First-principles data

| compound | symmetry | system | method | remark | result |
|---|---|---|---|---|---|
| amorphous In-Ga-Zn oxide (In:Ga:Zn = 2:2:1) | - | H atom (of a hydroxyl; nearest O at 0.988 and 1.71 Å; its O has In at 2.17 Å (which has 6 O), In at 2.24 Å (6 O), In at 2.28 Å (6 O)) at interstitial H (charge +1; as a hydroxyl; nearest metals In at 2.3 Å, Ga at 2.6 Å, In at 2.6 Å, In at 2.7 Å and Ga at 2.9 Å) | DFT-r2SCAN | such values missed their lab check, which had only other elements; a learned potential made the glass | NQCC C_Q for ²H 0.223 MHz; ηQ 0.04 |
| methylated amorphous SiO2 with 2.8 Si-CH3/nm² and 1.4 OH/nm² (model of SiOCH) | - | reaction O-H* + SiH2I2 → O-SiHI2* + H2, 1.45 nm² cell, gas at 10 Pa | transition-state theory on rev-vdW-DF2//r²SCAN+rVV10 | this method missed its lab check on sticking probabilities; one patch of a glass that a learned potential made; the slab may have a lower form; with estimated vibrations | log10 of the surface reaction rate constant relative to the adsorbed state, k in s⁻¹, T = 250 °C -2.3 |
| reactant complex of the gas-phase protolysis Ir(acac)3 + HCl → Ir(acac)2Cl + Hacac | - | singlet; Hacac: acetylacetone (enol), acac: acetylacetonate | ωB97M-V//ωB97X-D3(BJ) | not checked against measurements | ΔH(298 K) relative to separated reactants -33.9 kJ/mol |
| gas-phase reaction SbH2(OH) → SbH2 + OH | - | - | PBE0-D3(BJ) | - | Sb-O bond length to the leaving ligand in the reactant 1.970 Å; overall Wiberg-Mayer bond order between the leaving ligand and the rest of the complex 0.78; inverse compliance constant of the breaking bond 312 N/m; Q_Bader(L), L = leaving ligand, reactant geometry -0.62 e; electronic dissociation energy to frozen fragments 323 kJ/mol |
| T-phase (P42/nmc) HfO2 (001) film with 6 layers of metal ions and vacuum on both sides | - | indexed on a 3.6 × 3.6 × 5.2 Å cell, with 3 H2O taken up on each face per 25 Å² cell | one-shot HSE06 on r²SCAN+rVV10 orbitals and geometries | not checked against measurements; the film left that phase as it relaxed, and what it became depends on the search; some molecules are loosely bound and turn easily; sensitive to the arrangement of H; the k-mesh can miss a band edge | ionization energy of the surface with the higher vacuum level 7.76 eV; depth of the valence band maximum below the lower of the two surface vacuum levels 7.72 eV; electron affinity (E_vac − EC), higher-E_vac face 1.62 eV; electron affinity (EA) on the lower-vacuum-level side 1.57 eV; calculated band gap (counting any surface states) 6.14 eV |
| In-Ga-Zn oxide (amorphous, 5:1:3 metal atomic ratio) | - | O atom (bonded to 2 In and 2 Zn; 2.96 Å from the defect) at interstitial H (charge -1; as a hydroxyl; nearest metals Zn at 2.6 Å, In at 2.8 Å, In at 2.9 Å, In at 3.1 Å and In at 3.1 Å) | HSE06 on r²SCAN geometries | such values missed their lab check; a learned potential made the glass; metals trap two of the electrons, and in HSE06 such forms are almost never as stable as charge +1; includes a lasting rearrangement of the glass | ¹⁷O C_Q 2.78 MHz |
| gaseous SiF(OSiH3)⁺ | - | doublet, cation of: fluoro(siloxo)silicon | ωB97X-D3(BJ) | - | charge of the central silicon atom in the Hirshfeld scheme 0.94 e; F Hirshfeld charge -0.09 e; Hirshfeld charge on the siloxo ligand 0.15 e; Hirshfeld spin population on the central Si atom 0.78; Hirshfeld Nα − Nβ for the F atom 0.10; Hirshfeld spin population on the siloxo ligand 0.13 |
| Ge | - | H_{i}–Sb_{Ge} pair, at the measured lattice, charge 0, C3v symmetry, local vibrational mode: the highest of 2, mainly a stretch of Ge-H | DFT-r2SCAN | the cell may be too small | Δω_harm (H→D at the defect) -500.5 cm-1; ratio of harmonic wavenumbers before and after replacing the H atom in the defect with deuterium 1.407 |
| pair of neutral F and Cs atoms in vacuum | - | lowest electronic state found, relative to the separate atoms | scalar-relativistic Hartree-Fock | not checked against measurements | potential energy of interaction with the atoms 1.8 Å apart -0.537 eV; potential energy of interaction with the atoms 2 Å apart -2.339 eV |
| aqueous binding of C3H5NO2S²⁻ to [Co(H2O)6]²⁺ yielding [Co(C3H5NO2S)(H2O)3] + 3 H2O | - | ligand, in any protonation state: L-cysteinate | ωB97M-V/SMD//B3LYP-D4 with 12 explicit outer waters | this method missed its lab check; the method's mean absolute error on like measurements is 1.8 log units | log10 of the association constant at 25 °C 11.9; ΔrG° at 25 °C -67.8 kJ/mol |
| CoSi2 | Fm-3m, cubic | Pt_{Co} center | RPBE on r²SCAN geometries | not checked against measurements | Pt impurity formation energy, referenced to bulk Pt and bulk Co -0.01 eV |
| heavily doped Ge (Fd-3m) with As substituting for 1.56% of the host atoms (6.8×10²⁰ cm⁻³) | - | periodic array of neutral dopants, at the undoped r2SCAN lattice, no spin-orbit coupling, conduction band edge taken at L | HSE06 on r²SCAN geometries | not checked against measurements | ratio of free-electron concentration to dopant concentration 1 |